First-principles data

crystal & symmetry & case & theory & remark & result & measured \\
\hline
intermetallic Al₂CoCu(110) slab & P4/mmm & 8.0 Å slab & GGA-PBE & doubtful: it includes the strain energy of another functional's geometry & surface energy per unit area 1.5 J m-2 & - \\
In₃Al₂GaN₆ (indium aluminum gallium nitride) & P31m & - & LDA & - & Vickers hardness H_V from an empirical formula 11.67 GPa; longitudinal sound speed in the polycrystalline material 6.751 km/s; transverse acoustic velocity v_T in polycrystalline form 3.594 km/s; θ_D from elastic constants 511.5 K & - \\
ScInN2 & - & (110) film, about 9 Å thick ({100} on the underlying cubic axes), with Ga for the outermost Sc & GGA-PBEsol & doubtful & WF 4.6 eV & - \\
2H-WS₂ & P6₃/mmc & neutral oxygen interstitial (Oᵢ), periodic cell with 24 atoms & HSE06@PBE & - & theoretical largest E_g near the Fermi energy 1.303 eV; theoretical energy gap between occupied and unoccupied states 1.303 eV & undoped WS2 (layer-type, P63/mmc): band gap = 1.35 eV \\
CuPt-ordered AlGaAs₂(112̄0) slab & - & 6.0 Å slab & GGA-PBEsol & - & average nearest-neighbor distance ⟨d_NN⟩ 2.453 Å; film thickness measured between the outermost atomic centers 4.504 Å; smallest interatomic separation 2.439 Å & - \\
Al₂AsSb & P4̄m2 & neutral aluminum vacancy (V_Al) (next to 4 As), pure-element reservoirs, 32-atom supercell & PBE+D3(BJ) & doubtful: it includes the strain energy of another functional's geometry & E_f 3.6 eV & - \\
Ti₄CN & F222 & - & MACE-MPA-0 (machine-learned potential) & - & average volume per atom 13 Å3/atom & - \\
TiO₂-II & Pbcn & - & HSE06 & - & theoretical lowest direct band-gap energy E_dir 4.193 eV & TiO2 (anatase, I41/amd): smallest direct gap = 3.5 eV \\
CrMnSb₂ (chromium manganese antimonide) & P3̄m1 & - & GGA-PBE & - & electronic density of states near the Fermi level (within about 0.4 eV) 0.617 states/eV per atom; electron spin polarization in an energy window around E_F 10.11 %; maximum spin magnetic moment on a single atom 3.160 μ_B & - \\
Al₄AsP₃ & P4̄3m & - & LDA & - & average volume per atom 21 Å3/atom & - \\
Ru₂PSb & Pmn2₁ & neutral phosphorus vacancy (V_P), periodic cell with 32 atoms & GGA-PBE & - & average outward breathing displacement of the defect's nearest neighbours 0.121 Å; max. displacement of host atoms 0.232 Å & - \\
HfZr₂TiSi₄ (hafnium zirconium titanium silicide) & Pm & scandium-on-zirconium substitution (Sc_Zr) (site 1 of 2), substituted fraction x = 1/8 & r²SCAN & - & electronic density of states near the Fermi level (within about 0.4 eV) 0.330 states/eV per atom & - \\